When interstitial H near the Si₂N₂O/Si(001) interface (2.7 Å into the Si from interface 1, bonded to 1 N at charge +1, bonded to 1 Si at charge -1) is calculated with hybrid DFT (HSE06) (remark: one site in one model; this method missed its lab check), the Fermi contact coupling of 29Si at the atom carrying the most spin, charge state 0 is -115.4 MHz.
We ran hybrid DFT (HSE06) on a Si-site vacancy close to the interface of a HfO₂/SiO₂ bilayer on Si(110) (2.7 Å into the Si from interface 4, the lower (110) face of Si against SiO2, at a site bonded to 4 Si) (remark: one site in one model; this method missed its lab check) and found that its Fermi contact coupling of 29Si at the atom carrying the most spin, charge state +1 is -244.3 MHz.
When the nitrogen-vacancy–hydrogen complex near the interface of Si₃N₄-capped polar GaN (a-Si₃N₄/GaN(0001) Ga-face, interface 1, 1.2 Å into the a-Si₃N₄) is calculated with hybrid DFT (HSE06) (remark: one site in one model; this method missed its lab check), the Fermi contact coupling of 29Si at the atom carrying the most spin, charge state +1 is -397.5 MHz.
We ran hybrid DFT (HSE06) on hydrogen interstitial close to the amorphous Al₂O₃/amorphous Si₃N₄ interface (2.3 Å from interface 2 in a-Si₃N₄, bonded to 1 N for q = +1 and to 1 Al + 1 Si for q = -1) (remark: one site in one model; the H stays a proton, with its electrons on the stack's own atoms; this method missed its lab check) and found that its Fermi contact coupling of 29Si at the atom carrying the most spin, charge state 0 is -362.1 MHz.
When a near-interface V_O–F defect in the o-Hf₀.₅Zr₀.₅O₂(100)/a-SiO₂ stack (depth in a-SiO₂ = 0.6 Å, relative to interface 1) is calculated with hybrid DFT (HSE06) (remark: one site in one model; this method missed its lab check), the Fermi contact coupling of 29Si at the atom carrying the most spin, charge state 0 is -1266.5 MHz.
When a regular Si-Si bond decorated with 2 Cl near the Si(001)/nitrided SiO₂ interface (d_int = 1.2 Å (in Si, from interface #1)) is calculated with hybrid DFT (HSE06) (remark: one site in one model; this method missed its lab check), the Fermi contact coupling of 29Si at the atom carrying the most spin, charge state +1 is -142.1 MHz.
When interstitial H near the interface of nitrided SiO2 on Si0.75Ge0.25(110) strained to Si (d = 9.5 Å from interface 1 into Si₀.₇₅Ge₀.₂₅, q = +1: 2 Si neighbours, q = -1: 1 Si neighbours) is calculated with hybrid DFT (HSE06) (remark: one site in one model; this method missed its lab check), the Fermi contact coupling of 29Si at the atom carrying the most spin, charge state 0 is -137.8 MHz.
We ran hybrid DFT (HSE06) on N on Si's site with added H near the interface of Si3N4 on Si(001) (2.1 Å into the Si from interface 1) (remark: one site in one model; its depth differs with its charge; this method missed its lab check) and found that its Fermi contact coupling of 29Si at the atom carrying the most spin, charge state -1 is -265.5 MHz.